First-principles data

We ran rev-vdW-DF2 on Ta in place of one Ni atom 4.4 Å below the Ni-terminated δ-Ni2Si(100) surface (axes b < a < c) (remark: run without spin, though it may be magnetic) and found that its height of Ta above the clean surface's top atoms is -4.17 Å, its displacement of Ta from the lattice site is 0.23 Å, its distance from Ta to the nearest Si is 2.56 Å, its distance from Ta to the nearest Ni is 2.57 Å, its Bader charge of Ta is 1.06 e and its largest displacement of a host atom is 0.39 Å.